Simulation summary

LuSH [P6<sub>3</sub>/mmc] was studied in WC, where its calculated min. direct gap equals 1.723 eV.
Mo<sub>4</sub>SnPb<sub>3</sub>O<sub>16</sub> [R3] was studied in r2SCAN meta-GGA, where its enthalpy of formation equals -1.94 eV/atom.
platinic oxide [Pa-3] was studied in optB88-vdW (remark: doubtful: the cell isn't fully relaxed), where its cell volume per atom equals 10.3 Å³ per atom.
BaCa<sub>2</sub>Sb<sub>2</sub> [P-3m1] was studied in DFT-LDA, where its wavenumber of the lowest-lying optical phonon at the Brillouin zone centre (negative if imaginary) equals 73.30 cm^-1.
Within DFT-LDA, Au2Cu3 [I4/mmm] (at 3 GPa) is found to have a calculated band gap of 0.00 eV.
Within HSE06 hybrid DFT, Ag<sub>2</sub>Al<sub>2</sub>STe<sub>3</sub> [C2] is found to have a calculated band gap of 2.14 eV.
Within HSE06 hybrid DFT, HfIrPtAu [Pmmm] is found to have a cell volume per atom of 16.2 Å³ per atom.
Within r2SCAN meta-GGA, rock-salt InSb [Fm-3m] is found to have a density of electronic states g(E) within roughly 0.4 eV on either side of the Fermi level of 0.557 states/eV per atom.